Formula, Space group, Theory, Result, observed
LuAsO4, I4_1/amd, DFT (r2SCAN), density 6.91 g/cm³; energy above competing phases -207 meV/atom; cohesive energy 5.67 eV/atom, -
SrCdSb2, P4/nmm, DFT (r2SCAN), density 6.14 g/cm³; energy above competing phases 20 meV/atom; cohesive energy 2.68 eV/atom; states at Fermi level 0.18 per eV per atom, -
As8Te3, R-3m, r²SCAN+D4, density 6.03 g/cm³; energy above competing phases 48 meV/atom; states at Fermi level 0.08 per eV per atom, -
Pr3PS2, Immm, DFT (r2SCAN), density 5.69 g/cm³; energy above competing phases -4 meV/atom; states at Fermi level 0.36 per eV per atom, -
Ba2InO3Cl, P4/nmm, DFT (r2SCAN), density 5.80 g/cm³; energy above competing phases -32 meV/atom; cohesive energy 4.91 eV/atom, -
Sr4Cu2O7, P2_1/c, r²SCAN+U, density 5.43 g/cm³; energy above competing phases -1 meV/atom, -
ZrIrSb, F-43m, DFT (r2SCAN), density 10.61 g/cm³; energy above competing phases -350 meV/atom; cohesive energy 6.23 eV/atom, -
Hg4CdTeSe4, I-4m2, hybrid DFT (HSE06), density 7.39 g/cm³; energy above competing phases 9 meV/atom, -
CaAgGe2, Pnma, DFT (r2SCAN), density 5.70 g/cm³; energy above competing phases 34 meV/atom; cohesive energy 3.56 eV/atom; states at Fermi level 0.25 per eV per atom, -
Ba4Au3Ga, Pmm2, r²SCAN+rVV10, density 7.55 g/cm³; energy above competing phases 41 meV/atom; cohesive energy 3.57 eV/atom; states at Fermi level 0.61 per eV per atom, -
LiVO(PO4)·2H2O, Cmce, r²SCAN+U, density 2.65 g/cm³; energy above competing phases 16 meV/atom, -
MgP2, Pna2_1, DFT (r2SCAN), density 2.07 g/cm³; energy above competing phases 63 meV/atom; cohesive energy 3.31 eV/atom, -
natisite-type Li2TiGeO5, -, r²SCAN+U, density 3.68 g/cm³; energy above competing phases 5 meV/atom, -
Li4Ni3Ti3Sb2O16, P1, r²SCAN+U, density 4.84 g/cm³, -
chalcopyrite AgAlS2, -, DFT (r2SCAN), density 3.89 g/cm³; energy above competing phases -79 meV/atom; cohesive energy 4.01 eV/atom, density 3.94 g/cm³ (chalcopyrite)
As2S5, P21/c, r²SCAN+rVV10, density 2.94 g/cm³; energy above competing phases 66 meV/atom; cohesive energy 3.13 eV/atom, -
Ba2N2Br, C2/c, DFT (r2SCAN), density 5.08 g/cm³; energy above competing phases -54 meV/atom; cohesive energy 4.32 eV/atom; states at Fermi level 0.35 per eV per atom, -
NaZn3V4O12, R-3, r²SCAN+U, density 5.23 g/cm³; energy above competing phases 86 meV/atom, -
TiV2O4, Cmmm, r²SCAN+rVV10, density 4.82 g/cm³; energy above competing phases 62 meV/atom; cohesive energy 6.51 eV/atom, -
Ca2AlNbO6, P21/c, DFT (r2SCAN), density 4.44 g/cm³; energy above competing phases -26 meV/atom; cohesive energy 6.41 eV/atom, -
Li2CeAs2, P-3m1, DFT (r2SCAN), density 4.68 g/cm³; energy above competing phases 12 meV/atom; cohesive energy 3.72 eV/atom, -
KGdThTe6, Amm2, r²SCAN+rVV10, density 6.15 g/cm³; energy above competing phases 37 meV/atom; cohesive energy 4.17 eV/atom, -
MgMoN2, P63/mmc, DFT (r2SCAN), density 6.39 g/cm³; energy above competing phases -222 meV/atom; cohesive energy 5.30 eV/atom, -
AuAsO4, C2/c, r²SCAN+U, density 6.06 g/cm³; energy above competing phases -45 meV/atom, -